First-principles data

DFT-HSE06 gives Nb6Fe7 (R-3m) (P = 8 GPa) an average DOS within approximately ±0.4 eV of the Fermi level of 0.594 states/eV per atom, a spin polarisation near the Fermi level of 21.43 % and a maximum site-projected spin moment of 2.876 μ_B.

MACE-MPA-0 (machine-learned potential) gives Ta6MoW4Cu (Imm2) a K_0 of 271 GPa.

DFT (LDA) gives Sn5SSe4 (C2/m) (P = 3 GPa) an average volume per atom of 24.6 Å3/atom.

SevenNet-0 (machine-learned potential) gives PbLaBiZrO6 (R3) a K_0 of 64 GPa.